Relaxed structures from a DFT study of S on Zn's site at the S core of the 30° Shockley partial in ZnS (F-43m)

They can include metastable forms and reference structures, such as a clean host or a free molecule. Learned potentials proposed many of the starting structures, and made any amorphous part.

The defect in the dipole's cell (S289Zn287), relaxed in r2SCAN:
576
Lattice="20.4859 -18.6917 0.9476 19.2474 18.6917 -1.1336 0 0 15.2456" pbc="T T T"
S 10.449 8.962 -0.545
Zn 12.665 9.695 -0.456
Zn 25.903 9.763 -0.531
S 12.692 12.059 -0.454
S 25.899 12.07 -0.497
S 14.929 5.828 -0.392
S 21.556 5.836 -0.353
Zn 23.733 6.64 -0.418
S 17.113 8.94 -0.389
S 23.715 8.958 -0.442
Zn 19.31 9.718 -0.388
S 19.321 12.053 -0.376
Zn 14.912 12.806 -0.387
Zn 21.524 12.848 -0.408
Zn 21.617 3.51 -0.259
Zn 17.114 6.598 -0.344
S 21.556 15.178 -0.349
Zn 17.182 15.939 -0.308
S 13.009 2.583 -0.175
S 19.449 2.718 -0.225
Zn 15.077 3.491 -0.188
S 24.022 -0.399 -0.056
Zn 19.606 0.39 -0.061
Zn 26.149 0.444 -0.09
S 17.446 -0.401 -0.035
S 22.005 -3.499 0.107
Zn 17.556 -2.728 0.113
Zn 24.196 -2.739 0.126
Zn 13.049 0.303 0.104
S 15.394 -3.533 0.186
S 28.746 -3.434 0.228
Zn 28.735 -5.822 0.314
S 13.268 -6.665 0.353
Zn 11.048 -2.738 0.39
Zn 8.861 -5.85 0.546
Zn 30.988 -2.774 0.542
S 8.852 -3.556 0.629
S 35.443 -3.536 0.625
Zn 4.521 -2.708 0.729
S 37.773 -0.41 0.746
S 4.59 -0.374 0.824
S 31.176 -0.396 0.805
Zn 35.606 0.383 0.795
Zn 9.191 0.295 0.94
Zn 2.431 0.413 0.895
S 35.75 2.71 0.976
Zn 4.865 3.513 1.051
Zn 31.469 3.601 1.111
S 9.385 2.673 1.151
S 31.448 5.892 1.178
Zn 7.145 6.584 1.21
Zn 29.25 0.629 1.319
S 29.253 2.873 1.353
S 11.572 5.766 1.398
Zn 27.021 6.689 1.356
S 27.013 8.989 1.365
Zn 24.818 12.871 1.42
Zn 11.653 3.382 1.472
S 24.854 5.86 1.486
Zn 13.773 6.545 1.497
S 13.777 8.912 1.457
S 20.421 8.948 1.517
Zn 15.982 9.685 1.509
Zn 22.613 9.744 1.47
S 16.009 12.035 1.519
S 22.616 12.067 1.49
Zn 18.219 12.818 1.532
Zn 24.886 3.548 1.569
S 18.256 5.833 1.568
Zn 20.44 6.619 1.553
S 18.263 15.158 1.591
Zn 20.478 15.961 1.564
S 16.207 2.707 1.723
S 22.738 2.722 1.66
Zn 18.364 3.501 1.697
S 27.322 -0.379 1.843
Zn 22.892 0.399 1.835
S 20.732 -0.395 1.86
Zn 16.341 0.374 1.875
S 23.107 -15.942 2
Zn 18.712 -15.174 2.047
S 18.687 -3.505 2.025
S 25.354 -3.485 2.05
Zn 20.867 -2.727 2.002
S 14.217 -0.458 1.979
S 18.767 -12.844 2.117
S 25.391 -12.832 2.088
Zn 20.975 -12.052 2.085
S 20.988 -9.716 2.113
Zn 23.194 -8.942 2.116
S 23.184 -6.598 2.093
Zn 18.743 -5.833 2.095
Zn 25.389 -5.842 2.129
Zn 14.278 -2.764 2.106
Zn 27.561 -2.747 2.096
Zn 14.413 -12.045 2.205
S 14.395 -9.74 2.243
S 27.626 -9.74 2.18
Zn 16.588 -8.942 2.161
S 16.559 -6.624 2.152
S 29.844 -6.593 2.239
Zn 29.837 -8.967 2.287
Zn 12.162 -5.88 2.266
S 12.133 -3.597 2.26
Zn 9.973 -8.94 2.386
S 9.958 -6.642 2.435
Zn 32.072 -5.878 2.393
S 32.109 -3.513 2.451
Zn 34.352 -2.771 2.533
Zn 7.806 -2.695 2.547
S 5.589 -3.504 2.62
S 7.853 -0.386 2.709
S 34.482 -0.422 2.69
Zn 5.722 0.407 2.729
Zn 32.352 0.427 2.732
Zn 38.882 0.394 2.658
S 1.32 -0.39 2.79
Zn 34.7 3.52 2.891
S 5.956 2.747 2.96
S 32.484 2.734 3
Zn 8.236 3.439 3.041
S 8.232 5.808 3.133
Zn 30.351 6.675 3.1
Zn 28.116 3.64 3.272
S 28.142 5.924 3.251
Zn 10.462 6.541 3.281
S 10.455 8.92 3.252
Zn 25.905 9.767 3.281
S 25.9 12.074 3.315
S 14.912 5.806 3.428
Zn 23.736 6.643 3.396
S 17.1 8.925 3.42
S 23.717 8.961 3.371
Zn 12.667 9.677 3.353
Zn 19.299 9.711 3.421
S 12.689 12.04 3.354
S 19.315 12.047 3.434
Zn 14.908 12.797 3.423
Zn 21.519 12.845 3.401
S 12.786 2.666 3.486
S 26.005 2.75 3.482
S 21.56 5.839 3.463
Zn 17.108 6.582 3.462
S 21.554 15.176 3.46
Zn 17.179 15.934 3.502
S 19.471 2.717 3.617
Zn 14.967 3.456 3.556
Zn 21.633 3.514 3.568
S 10.95 -0.544 3.693
Zn 26.148 0.446 3.721
S 17.464 -0.403 3.798
S 24.022 -0.397 3.758
Zn 13.007 0.329 3.839
Zn 19.621 0.388 3.763
S 19.789 -15.963 3.942
Zn 22.009 -15.167 3.907
S 22.004 -3.497 3.919
Zn 17.566 -2.729 3.932
Zn 24.195 -2.737 3.937
S 22.069 -12.829 3.984
Zn 17.686 -12.055 4.03
Zn 24.289 -12.058 3.991
S 24.303 -9.71 4.022
Zn 19.883 -8.94 4.02
S 19.862 -6.608 4.003
S 26.522 -6.592 4.044
Zn 22.056 -5.836 3.992
S 15.404 -3.534 4.014
S 28.745 -3.435 4.038
S 15.483 -12.854 4.099
S 17.686 -9.73 4.061
Zn 26.52 -8.956 4.072
Zn 15.446 -5.847 4.066
Zn 28.731 -5.822 4.124
Zn 13.291 -8.962 4.159
S 13.27 -6.662 4.165
Zn 11.044 -2.735 4.196
S 11.083 -9.718 4.278
Zn 8.86 -5.84 4.354
S 8.846 -3.544 4.434
S 35.44 -3.545 4.435
Zn 30.987 -2.776 4.354
Zn 4.519 -2.708 4.535
S 4.587 -0.374 4.626
S 31.177 -0.398 4.617
S 37.771 -0.414 4.554
Zn 35.605 0.381 4.606
Zn 9.139 0.308 4.733
Zn 2.426 0.41 4.702
S 35.75 2.709 4.786
Zn 4.839 3.518 4.856
Zn 31.471 3.6 4.923
S 9.331 2.677 4.983
S 31.449 5.892 4.99
Zn 7.123 6.598 5.023
Zn 29.253 0.628 5.131
S 29.256 2.872 5.164
S 11.557 5.765 5.228
Zn 27.021 6.689 5.168
S 27.013 8.989 5.176
Zn 24.811 12.866 5.23
Zn 11.577 3.377 5.317
S 24.853 5.859 5.3
Zn 13.762 6.546 5.315
S 13.772 8.907 5.272
S 20.41 8.939 5.327
Zn 15.979 9.68 5.321
Zn 22.603 9.738 5.281
S 16.005 12.029 5.33
S 22.609 12.062 5.3
Zn 18.215 12.814 5.342
Zn 24.885 3.547 5.388
S 18.237 5.823 5.38
Zn 20.426 6.609 5.363
S 18.259 15.154 5.401
Zn 20.473 15.958 5.373
S 16.116 2.709 5.499
S 22.738 2.72 5.487
Zn 18.298 3.489 5.492
S 20.737 -0.397 5.684
S 27.323 -0.378 5.653
Zn 16.315 0.375 5.678
Zn 22.897 0.397 5.653
S 23.089 -15.944 5.81
S 18.692 -3.506 5.845
Zn 20.871 -2.729 5.819
S 14.17 -0.412 5.754
Zn 18.712 -15.175 5.854
S 18.768 -12.845 5.927
S 25.377 -12.827 5.9
Zn 20.976 -12.053 5.893
S 20.988 -9.717 5.923
Zn 23.193 -8.944 5.924
S 23.184 -6.599 5.902
Zn 18.746 -5.834 5.91
Zn 25.387 -5.841 5.937
S 25.355 -3.485 5.859
Zn 14.262 -2.731 5.902
Zn 27.56 -2.744 5.905
Zn 14.415 -12.046 6.016
S 27.62 -9.73 5.987
Zn 16.59 -8.944 5.975
S 16.563 -6.627 5.967
S 29.845 -6.603 6.042
S 14.397 -9.741 6.053
Zn 29.836 -8.978 6.083
Zn 12.163 -5.875 6.075
S 12.127 -3.589 6.069
Zn 9.973 -8.939 6.196
S 9.958 -6.64 6.241
Zn 32.072 -5.886 6.202
S 32.109 -3.519 6.261
Zn 34.352 -2.775 6.344
S 5.579 -3.509 6.429
Zn 7.795 -2.703 6.355
S 7.828 -0.392 6.515
S 34.483 -0.425 6.502
Zn 5.698 0.406 6.539
Zn 32.355 0.427 6.543
Zn 38.877 0.391 6.467
S 1.314 -0.393 6.598
Zn 34.702 3.52 6.702
S 5.914 2.747 6.772
S 32.486 2.734 6.811
Zn 8.172 3.455 6.836
S 8.21 5.821 6.944
Zn 30.351 6.674 6.91
Zn 28.12 3.639 7.083
S 28.143 5.923 7.062
Zn 10.433 6.567 7.098
S 10.447 8.936 7.059
Zn 25.898 9.759 7.091
S 25.894 12.066 7.125
S 14.897 5.807 7.244
Zn 23.724 6.634 7.206
S 17.093 8.921 7.233
S 23.709 8.952 7.181
Zn 12.665 9.678 7.171
Zn 19.294 9.705 7.233
S 12.688 12.04 7.166
S 19.31 12.041 7.245
Zn 14.908 12.796 7.236
Zn 21.513 12.84 7.212
S 12.743 2.671 7.313
S 26.01 2.747 7.294
S 21.544 5.83 7.274
Zn 17.097 6.58 7.276
S 21.545 15.171 7.271
Zn 17.18 15.933 7.314
S 19.413 2.716 7.424
Zn 14.935 3.462 7.37
Zn 21.59 3.504 7.377
S 10.929 -0.554 7.498
Zn 26.152 0.443 7.535
S 17.437 -0.394 7.606
S 24.027 -0.403 7.571
Zn 12.98 0.32 7.648
Zn 19.601 0.388 7.572
Zn 21.996 -15.166 7.717
S 22.009 -3.503 7.733
Zn 17.558 -2.724 7.741
S 19.78 -15.966 7.754
S 22.065 -12.829 7.796
Zn 17.688 -12.057 7.842
Zn 24.282 -12.053 7.805
S 24.301 -9.706 7.833
Zn 19.886 -8.945 7.833
S 19.866 -6.613 7.815
Zn 22.06 -5.841 7.806
S 15.393 -3.524 7.808
S 28.746 -3.43 7.844
Zn 24.2 -2.741 7.75
S 15.484 -12.854 7.911
S 17.688 -9.733 7.874
Zn 26.514 -8.946 7.881
S 26.521 -6.584 7.853
Zn 15.443 -5.84 7.872
Zn 28.73 -5.815 7.923
Zn 13.292 -8.965 7.967
S 13.27 -6.665 7.97
Zn 11.036 -2.744 8.011
S 11.082 -9.719 8.088
Zn 8.856 -5.854 8.162
S 8.84 -3.559 8.237
S 35.441 -3.546 8.247
Zn 30.988 -2.774 8.162
Zn 4.509 -2.714 8.345
S 4.568 -0.379 8.435
S 31.178 -0.397 8.426
S 37.774 -0.415 8.369
Zn 35.608 0.381 8.417
Zn 9.107 0.285 8.523
Zn 2.41 0.408 8.512
S 35.751 2.709 8.599
Zn 4.808 3.526 8.667
Zn 31.472 3.6 8.734
S 9.269 2.669 8.763
S 31.449 5.892 8.801
Zn 7.115 6.621 8.84
Zn 29.254 0.629 8.942
S 29.257 2.872 8.976
S 11.531 5.804 9.039
Zn 27.017 6.684 8.978
S 27.009 8.984 8.986
Zn 24.801 12.851 9.04
Zn 11.451 3.458 9.063
S 24.849 5.854 9.108
Zn 13.75 6.548 9.135
S 13.768 8.909 9.089
S 20.403 8.929 9.137
Zn 15.976 9.679 9.138
Zn 22.597 9.728 9.091
S 16.005 12.029 9.143
S 22.601 12.052 9.11
Zn 24.88 3.542 9.192
S 18.22 5.813 9.193
Zn 20.413 6.597 9.176
Zn 18.215 12.813 9.155
S 18.26 15.154 9.214
Zn 20.475 15.958 9.188
S 16.028 2.71 9.345
S 22.732 2.715 9.281
Zn 18.241 3.478 9.314
S 20.732 -0.402 9.485
S 27.326 -0.38 9.467
Zn 16.294 0.37 9.497
Zn 22.892 0.392 9.459
S 23.069 -15.946 9.623
S 18.689 -3.509 9.648
Zn 20.869 -2.733 9.626
S 14.15 -0.426 9.556
Zn 18.713 -15.176 9.669
S 18.769 -12.846 9.741
S 25.372 -12.822 9.714
Zn 20.977 -12.055 9.709
S 20.991 -9.719 9.737
Zn 23.197 -8.945 9.741
S 23.188 -6.601 9.717
Zn 18.745 -5.837 9.718
S 25.358 -3.487 9.673
Zn 14.258 -2.75 9.708
Zn 27.564 -2.749 9.718
Zn 14.415 -12.046 9.827
S 27.615 -9.713 9.796
Zn 16.589 -8.943 9.784
S 16.559 -6.626 9.773
S 29.842 -6.575 9.846
Zn 25.392 -5.843 9.753
S 14.396 -9.741 9.865
Zn 29.825 -8.942 9.886
Zn 12.161 -5.895 9.883
S 12.125 -3.612 9.872
Zn 9.969 -8.945 10.007
Zn 32.074 -5.874 10.012
S 9.952 -6.647 10.053
S 32.111 -3.51 10.071
S 5.561 -3.525 10.239
Zn 34.353 -2.77 10.154
Zn 7.779 -2.747 10.157
S 7.788 -0.436 10.289
S 34.484 -0.421 10.313
Zn 5.675 0.401 10.347
Zn 38.882 0.392 10.283
S 1.319 -0.393 10.418
Zn 32.354 0.428 10.354
Zn 34.702 3.52 10.514
S 5.893 2.746 10.577
S 32.486 2.735 10.623
Zn 8.108 3.53 10.561
S 8.228 5.855 10.747
Zn 30.349 6.672 10.721
Zn 28.116 3.638 10.893
S 28.141 5.922 10.872
S 10.439 9.003 10.852
Zn 25.896 9.752 10.902
S 25.887 12.058 10.936
Zn 10.472 6.64 10.961
Zn 23.725 6.632 11.016
S 17.097 8.919 11.045
S 23.707 8.95 10.991
Zn 12.666 9.7 10.989
Zn 19.296 9.704 11.044
S 12.693 12.062 10.975
Zn 14.913 12.808 11.048
Zn 21.517 12.84 11.024
S 26.006 2.746 11.101
S 14.88 5.814 11.068
S 21.546 5.829 11.081
Zn 17.089 6.574 11.093
S 19.314 12.042 11.056
S 21.55 15.172 11.084
Zn 17.183 15.938 11.126
S 12.564 2.589 11.152
S 19.431 2.709 11.204
Zn 21.602 3.504 11.174
S 10.887 -0.619 11.279
Zn 26.15 0.442 11.345
Zn 14.907 3.499 11.272
S 17.44 -0.405 11.402
S 24.024 -0.403 11.38
Zn 19.602 0.382 11.375
Zn 22 -15.166 11.542
S 22.007 -3.502 11.542
Zn 17.556 -2.733 11.547
Zn 12.954 0.193 11.484
S 19.783 -15.965 11.57
S 22.066 -12.829 11.612
Zn 24.284 -12.055 11.626
Zn 19.885 -8.943 11.644
S 19.864 -6.612 11.625
Zn 22.059 -5.841 11.617
S 15.391 -3.531 11.615
Zn 24.198 -2.741 11.561
S 15.483 -12.854 11.722
Zn 17.687 -12.056 11.653
S 17.687 -9.731 11.684
S 24.306 -9.708 11.65
Zn 26.523 -8.951 11.707
S 26.525 -6.588 11.67
Zn 15.441 -5.845 11.681
Zn 28.736 -5.82 11.746
S 28.748 -3.433 11.661
Zn 13.29 -8.967 11.78
S 13.267 -6.668 11.784
Zn 11.022 -2.796 11.819
S 11.08 -9.721 11.899
Zn 8.848 -5.867 11.977
Zn 30.989 -2.773 11.975
S 8.818 -3.573 12.055
S 35.444 -3.536 12.058
Zn 4.516 -2.715 12.162
S 31.177 -0.395 12.238
S 37.774 -0.411 12.181
Zn 35.607 0.383 12.229
S 4.586 -0.379 12.263
Zn 9.02 0.158 12.283
Zn 2.426 0.409 12.332
S 9.178 2.545 12.444
S 35.75 2.711 12.411
Zn 4.835 3.522 12.507
Zn 31.47 3.6 12.545
S 31.448 5.892 12.612
Zn 7.131 6.596 12.664
Zn 29.252 0.629 12.753
S 29.254 2.872 12.786
S 11.576 5.915 12.802
Zn 27.018 6.685 12.79
S 27.01 8.985 12.798
S 11.331 2.648 12.918
S 24.85 5.856 12.918
S 20.412 8.938 12.949
S 13.803 8.973 12.897
Zn 16.002 9.712 12.949
Zn 22.604 9.735 12.903
S 22.608 12.059 12.923
Zn 24.809 12.858 12.854
Zn 24.881 3.544 13.001
S 18.24 5.823 13
Zn 13.722 6.612 12.955
Zn 20.427 6.608 12.985
S 16.02 12.056 12.954
Zn 18.229 12.827 12.967
S 18.268 15.165 13.025
Zn 20.481 15.963 13.001
S 16.127 2.702 13.111
S 22.733 2.718 13.087
Zn 18.307 3.489 13.099
S 20.731 -0.4 13.292
S 27.323 -0.38 13.278
Zn 16.3 0.361 13.293
Zn 22.891 0.395 13.268
S 23.09 -15.945 13.442
Zn 20.866 -2.731 13.436
S 14.164 -0.443 13.375
Zn 18.713 -15.174 13.483
S 25.381 -12.827 13.531
Zn 20.976 -12.052 13.522
S 20.99 -9.717 13.548
S 23.187 -6.599 13.529
Zn 18.743 -5.836 13.529
S 18.686 -3.508 13.458
S 25.357 -3.486 13.485
Zn 14.26 -2.756 13.523
Zn 27.563 -2.748 13.531
S 18.768 -12.845 13.552
Zn 14.414 -12.046 13.638
S 27.628 -9.73 13.618
Zn 16.587 -8.943 13.595
Zn 23.196 -8.944 13.553
S 16.558 -6.626 13.583
Zn 25.391 -5.843 13.566
S 14.394 -9.741 13.677
Zn 29.845 -8.963 13.723
S 29.846 -6.586 13.67
Zn 12.159 -5.891 13.699
S 12.123 -3.609 13.691
Zn 9.969 -8.945 13.82
Zn 32.074 -5.875 13.827
S 9.952 -6.647 13.867
S 32.111 -3.509 13.884
Zn 34.354 -2.769 13.967
Zn 7.791 -2.731 13.994
S 5.573 -3.518 14.056
S 34.483 -0.42 14.125
Zn 38.883 0.394 14.094
S 1.321 -0.389 14.23
S 7.844 -0.426 14.17
Zn 5.723 0.392 14.172
Zn 32.352 0.428 14.166
Zn 34.7 3.521 14.326
S 5.975 2.738 14.386
S 32.484 2.735 14.435
Zn 8.251 3.449 14.5
Zn 30.349 6.674 14.533
S 8.254 5.804 14.557
Zn 28.116 3.639 14.705
S 28.141 5.923 14.684
Zn 10.502 6.571 14.674
S 26.005 2.748 14.912
S 10.983 -0.554 15.123
S 19.787 -15.963 15.381
Zn 22.005 -15.166 15.353
S 22.068 -12.828 15.423
Zn 24.287 -12.055 15.437
S 19.862 -6.61 15.436
Zn 22.057 -5.838 15.427
S 15.482 -12.853 15.534
Zn 17.686 -12.054 15.465
S 17.685 -9.73 15.495
S 24.306 -9.708 15.461
Zn 26.525 -8.955 15.515
Zn 19.883 -8.941 15.455
S 26.525 -6.59 15.482
Zn 15.443 -5.845 15.493
Zn 13.29 -8.965 15.593
S 11.081 -9.719 15.712
